First-principles data

Ne–Zn pair (neutral atoms, isolated), lowest electronic state found by scalar-relativistic r2SCAN → highest occupied orbital energy (1.6 Å apart) -4.96 eV, highest occupied orbital energy (1.8 Å apart) -5.28 eV, highest occupied orbital energy (2 Å apart) -5.54 eV, highest occupied orbital energy (2.2 Å apart) -5.75 eV, highest occupied orbital energy (2.4 Å apart) -5.90 eV, highest occupied orbital energy (2.6 Å apart) -6.01 eV
shorted MIM capacitor with a wurtzite AlN(0001) dielectric and Ni(111) electrodes, 8 cation planes thick, fcc Ni strained to fit the film, abrupt single-domain model by r2SCAN+rVV10 (remark: not checked against measurements) → lower principal strain of the electrode to fit the film (positive if tensile) -4.4 %, higher principal strain of the electrode to fit the film (positive if tensile) -4.4 %
a-HfO$_{2}$ with an OH site density of 6.7 sites/nm², reaction HfCl4 → HfCl3* + Cl* at a full inhibitor layer of HCOOH (bound by HCOOH + OH* → CHO2* + H2O; 6.7 per nm²), less one molecule per cell,, 1.19 nm² cell, gas at 10 Pa by transition-state theory on ωB97M-V//r2SCAN+rVV10 (remark: not checked against measurements; from a constrained structure, not a true saddle; one patch of a glass that a learned potential made; other bonds change too; with estimated vibrations) → log10 of the reverse rate constant in s⁻¹ (250 °C) 0.1
ZrNiAl intermetallic (P$\bar{6}$2m, #189), r2SCAN structure by PBEsol + Boltzmann transport with a constant relaxation time (remark: the same calculation in r2SCAN missed its lab check on Hall coefficients for a constant mean free path; so anisotropic that a polycrystal's value can lie far from the mean) → ordinary weak-field Hall coefficient at 295 K (negative if electron-like) (field along a) -2.83 ×10⁻¹⁰ m³/C, ordinary weak-field Hall coefficient at 295 K (negative if electron-like) (field along c) 38.9 ×10⁻¹⁰ m³/C, ordinary weak-field Hall coefficient at 295 K (negative if electron-like) (averaged over directions) 11.1 ×10⁻¹⁰ m³/C
W on In's site with added H near the interface of amorphous Al2O3 on amorphous In3GaZn2O8, 6.5 Å into the amorphous In3GaZn2O8 from interface 1 by HISS (remark: one site in one model; not checked against measurements) → binding energy (positive if bound) relative to a free H atom (charge +3 before and after) 2.93 eV, binding energy (positive if bound) relative to a free H atom (Fermi level at the VBM of amorphous In3GaZn2O8) 5.12 eV, binding energy (positive if bound) relative to a free H atom (Fermi level at mid-gap of amorphous In3GaZn2O8) 3.53 eV, binding energy (positive if bound) relative to a free H atom (Fermi level at the CBM of amorphous In3GaZn2O8) 2.23 eV
reaction TaCl$_{4}$(NSi$_{2}$H$_{6}$)(g) + e⁻ → TaCl$_{3}$(NSi$_{2}$H$_{6}$)⁻(g, rearranged) + Cl(g) by r2SCAN-D4//ωB97X-D3(BJ) (remark: not checked against measurements) → thermochemical threshold energy at 0 K 1.92 eV
aqueous Si-Si cleavage reaction between HF and the Si(OH)$_{3}$-SiH$_{3}$ cluster model of silicon, 2 further explicit waters, etchant at 1 mol/L, associative path by r2SCAN-D4/SMD//B3LYP-D4 (remark: this method missed its lab check) → Gibbs energy of the reactant complex relative to the separated reactants (25 °C) 12.8 kJ/mol, Gibbs energy of the first transition state relative to the separated reactants (Si-F forms and 2 H transfers, 25 °C) 46.3 kJ/mol, Gibbs energy of the intermediate relative to the separated reactants (adduct, 25 °C) 40.4 kJ/mol, Gibbs energy of the second transition state relative to the separated reactants (Si-Si breaks and 2 H transfers, 25 °C) 77.2 kJ/mol, Gibbs energy of the product complex relative to the separated reactants (25 °C) -116.7 kJ/mol
clean ruthenium (0001) surface, reaction HfCl4 → HfCl3* + Cl* at a full inhibitor layer of 1,2,4-triazole (bound by triazole → C2H3N3*; 3.8 per nm²), 1.57 nm² cell by rev-vdW-DF2//r2SCAN+rVV10 (remark: not checked against measurements; an unconfirmed saddle; the inhibitors move aside, over an unknown barrier) → transition-state energy (relative to the separated reactants) -1.36 eV, activation barrier (from the adsorbed state) 0.80 eV, shift of the transition-state energy by the inhibitor (inhibited less uninhibited surface, each at its best site) 0.96 eV
bare Cu(111), inhibitor layer of (diethylamino)trimethylsilane (bound by SiMe3(NEt2) → SiC7H18N* + ½ H2), 1.48 nm² cell by r2SCAN+rVV10 (remark: this method missed its lab check on layers' densities and losses; the full layer is unfavourable at 200 °C and 100 Pa; this layer may not form) → saturation coverage (until sites run out or further molecules gain over 0.5 eV less than the first) 1.3 molecules per nm²
α-Al$_{2}$O$_{3}$, phosphorus atom occupying an aluminum lattice site (PAl), net spin 1 μB at charge +1 and 0 μB at charge 0 by r2SCAN (remark: one charge is never the lowest (negative U); such values missed their lab check) → relaxation energy (charge +1, from the geometry of charge 0) 1.63 eV, Huang Rhys factor (charge +1, from the geometry of charge 0) 22, effective phonon energy (charge +1, along the +1/0 configuration coordinate) 68 meV, relaxation energy (charge 0, from the geometry of charge +1) 1.81 eV, Huang Rhys factor (charge 0, from the geometry of charge +1) 24, effective phonon energy (charge 0, along the +1/0 configuration coordinate) 68 meV
H-covered Si(001)-2×1, band of the Si-H stretch of SiH2 bonded to two Si (the lower in wavenumber of 2 such; one mode per cell) at the reacting site before the step H* + H* → H2(g) (with one atom from each of two neighbouring top atoms that aren't dimerised (SiH-H and GeH-H); each site atom also has an outer H), 2.4 nm² cell by PBEsol → harmonic wavenumber 2082 cm-1
low-cristobalite SiO$_{2}$(101) with 4.9 single silanol groups per square nanometre, reaction O-GaEt2* + NH3 → O-GaEt(NH2)* + C2H6 (co-reactant's ligand exchange; following O-H* + GaEt3 → O-GaEt2* + C2H6; the grafted Ga is bonded to one O and one OH of the surface), 1.63 nm² cell by r2SCAN+rVV10 (remark: not checked against measurements) → adsorption energy before reaction (negative if bound) -1.01 eV, reaction energy (from the separated reactants to the separated products) -0.36 eV, reaction energy (from the separated reactants to the separated products, at the best site found) -0.85 eV, reaction energy (from the separated reactants to the adsorbed products, before desorption) -0.70 eV, desorption energy of the gaseous product 0.33 eV
InGaZnO$_{4}$ in the amorphous state, O atom (bonded to 1 In, 1 Ga and 1 Zn; 2.38 Å from the defect) at interstitial H (charge -1; as a hydroxyl; nearest metals Zn at 2.3 Å, Zn at 2.5 Å, Ga at 2.6 Å, Zn at 2.6 Å and Ga at 2.7 Å) by HSE06 on r2SCAN geometries (remark: such values missed their lab check; a learned potential made the glass; metals trap two of the electrons, and in HSE06 such forms are almost never as stable as charge +1) → quadrupole coupling C_Q of ¹⁷O 4.34 MHz
dissociation of adsorbed N$_{2}$H$_{4}$ into adsorbed NH$_{2}$NH and H on NH-precovered Mo(110) (7.1 NH per nm²), 1.12 nm² cell by harmonic transition-state theory on optB88-vdW//rev-vdW-DF2 (remark: the same calculation in rev-vdW-DF2 missed its lab check on clean surfaces' barriers; the layer has a lower arrangement that the search missed; the layer rearranges into a higher form than its reference, and a lower one may exist; the search may have missed a lower arrangement of the layer) → log10 of the forward rate constant in s⁻¹ (200 °C) 7.4, log10 of the forward rate constant in s⁻¹ (300 °C) 8.4, log10 of the forward rate constant in s⁻¹ (400 °C) 9.1
NH$_{2}$/NH-terminated β-Si$_{3}$N$_{4}$(0001) (6.0 and 6.0 nm⁻², respectively), etch step (*N)2SiF2 + F2(g) → (*N)SiF3 + *NF (F2 breaking the Si-N back bond; once the site has reacted with 1 HF; the site also has a dative bond to *NH2), 1.50 nm² cell by ωB97M-V//r2SCAN+rVV10 (remark: not checked against measurements) → reaction energy (from the separated reactants to the product) -3.27 eV
gas-phase reaction SeMeCl → SeMe + Cl by a collision-limit estimate on r2SCAN-D4//PBE0-D3(BJ) (remark: not checked against measurements) → log10 of an upper bound on the high-pressure rate constant in s⁻¹ (200 °C) -12.7, log10 of an upper bound on the high-pressure rate constant in s⁻¹ (300 °C) -7.7, log10 of an upper bound on the high-pressure rate constant in s⁻¹ (400 °C) -4.2
amorphous In-Zn oxide (In:Zn = 1:2), O atom (bonded to 1 In and 3 Zn at 2.03 to 2.38 Å), defect-free, quenched sample 1 by HSE06 on r2SCAN geometries (remark: such values missed their lab check; a learned potential made the glass) → quadrupole coupling C_Q of ¹⁷O 4.82 MHz
amorphous mixed oxide of indium, gallium and zinc in the atomic proportions 1:3:6, O atom (neighbours Zn at 1.83 Å (which has 2 O), Zn at 1.92 Å (4 O), Zn at 2.00 Å (4 O), Zn at 2.48 Å (4 O); 4.19 Å from the defect) at an O vacancy holding one H (charge 0; as H on metal; the missing O was bonded to 2 Ga and 1 Zn; nearest metals Ga at 1.8 Å, Zn at 2.0 Å, Ga at 2.4 Å, Zn at 2.5 Å and Zn at 3.1 Å) by HSE06 on r2SCAN geometries (remark: a learned potential made the glass; it may ionize in a larger cell; this form is never the stable one in HSE06) → net s spin on the atom (in its PAW sphere) 0.006 electrons, net p spin on the atom (in its PAW sphere) 0.051 electrons
single Bi atom inserted into an amorphous SiCN:H network with 39 at.% H, mean over cells' lowest sites by HSE06 on r2SCAN geometries (remark: not checked against measurements; the glass is a bond-switching model) → transition level above valence band (+3/+2) 0.11 eV, transition level above valence band (+2/+1) 0.65 eV, transition level above valence band (+1/0) 1.55 eV, transition level above valence band (0/-1) 2.84 eV
adsorbate-free W(110), C atom (in CO; bonded to O, and to 2 W of the surface) of reacted CoCp(CO)2 (split into C6H5CoO (on W) and CO (on W)), coverage 0.88 per nm² by r2SCAN ΔSCF on r2SCAN+rVV10 geometries (remark: its lab check passed, but had no case like this; other products may be lower) → core-level C 1s binding energy (from the Fermi level, calibrated to one measured line) 285.17 eV
Rh (Fm$\bar{3}$m, #225), in tension along [100], other stresses relaxed by RPBE (remark: the same calculation in r2SCAN missed its lab check; in r2SCAN an instability sets in before the peak) → ideal tensile strength (first peak of the true stress) 32.2 GPa
Co at the Ru(0001)/TiN(001) coincidence interface, one solute atom per 1.01 nm², matched at 16:11 surface cells, rotated by 4.3°, TiN strained by 3.1% and -0.2% by r2SCAN (remark: this method missed its lab check; an idealized interface, with no sites tried inside the TiN) → Rice-Wang change in the work of separation per solute atom (negative if embrittling) (solute on the Ru fracture surface) 0.50 eV, change in the work of separation per area (solute on the Ru fracture surface) 0.08 J/m²
hexagonal GaN, niobium atom occupying a gallium lattice site (NbGa), net spin 1 μB at charge +1 and 2 μB at charge 0 by HSE06 (remark: such barriers missed their lab check, and real ones can be far lower) → classical capture barrier from the configuration-coordinate curves (electron capture at charge +1) 0.08 eV, Marcus capture barrier (electron capture at charge +1) 0.08 eV, Marcus capture barrier (hole capture at charge 0) 2.35 eV
Si$_{3}$H$_{8}$ on Ni/Si-terminated NiSi(111) with preadsorbed Cp (1.9 nm⁻²), 1.54 nm² cell by optB88-vdW//rev-vdW-DF2 (remark: the same calculation in rev-vdW-DF2 missed its lab check on clean surfaces; an adsorbed state may be short-lived; the clean surface's cell may differ in width) → change in adsorption energy from the clean surface (positive if weaker) -0.12 eV
cubic In$_{2}$O$_{3}$, magnesium atom occupying an indium lattice site (MgIn), C2-symmetric In site, charge -1, no free-carrier scattering, 1e20 defects/cm³ by r2SCAN + T-matrix and Boltzmann transport (remark: this method missed its lab check on dopants that give free carriers; the defect's scattering is probably a little low) → lattice thermal conductivity at 300 K (with only the defect's force-constant change) 12.9 W/(m K)
gas-phase dissociation GaMe2(NMe2) → GaMe(NMe2) + CH3 by PBE0-D3(BJ)//ωB97X-D3(BJ) (remark: not checked against measurements) → bond dissociation energy at 0 K 3.18 eV
Ag (Fm-3m), interstitial F, under 1 bar of F2, if no compound forms by r2SCAN+rVV10 on rescaled r2SCAN geometries (remark: not checked against measurements; beyond the dilute limit, so only a formal value) → log10 of the solubility in F atoms per host atom (100 °C) 12.7, log10 of the solubility in F atoms per host atom (400 °C) 5.2, log10 of the solubility in F atoms per host atom (800 °C) 1.9
Cu3Al (Pmmn), with the a axis shorter than b by PBEsol + Boltzmann transport (remark: the same calculation in r2SCAN missed its lab check) → phonon-limited resistivity at 673 K (along a) 8.28 μΩ cm, phonon-limited resistivity at 673 K (along b) 12.3 μΩ cm, phonon-limited resistivity at 673 K (along c) 12.3 μΩ cm, phonon-limited resistivity at 673 K (averaged over directions) 10.6 μΩ cm
reaction 1/4 NiSi(s) + SiHCl3(g) → 1/4 NiSi2(s) + 3/4 SiCl4(g) + 1/2 H2(g) by r2SCAN+rVV10//rev-vdW-DF2 (remark: not checked against measurements) → electronic reaction energy -0.03 eV, reaction free energy with each gas at 1 bar (200 °C) -0.10 eV, reaction free energy with each gas at 1 bar (300 °C) -0.11 eV, reaction free energy with each gas at 1 bar (400 °C) -0.12 eV
Fe–Xe pair (neutral atoms, isolated), lowest electronic state found, classical scattering by the repulsive part of the potential, by centre-of-mass energy by scalar-relativistic Hartree-Fock (remark: not checked against measurements) → momentum-transfer cross section (at 100 eV) 4.70 Å², momentum-transfer cross section (at 300 eV) 2.87 Å², momentum-transfer cross section (at 1000 eV) 1.53 Å², momentum-transfer cross section (at 3000 eV) 0.801 Å²
the gas-phase dissociative ionization e⁻ + ZnH(iPr) → Zn(iPr)⁺ + H + 2 e⁻ by B2GP-PLYP-D3(BJ)//ωB97X-D3(BJ) (remark: not checked against measurements) → thermochemical threshold energy at 0 K 9.84 eV
gaseous Mo(NMe2), name: (dimethylamido)molybdenum by B2GP-PLYP-D3(BJ)//ωB97X-D3(BJ) (remark: not checked against measurements) → adiabatic ionization energy 6.14 eV, vertical electron affinity 0.45 eV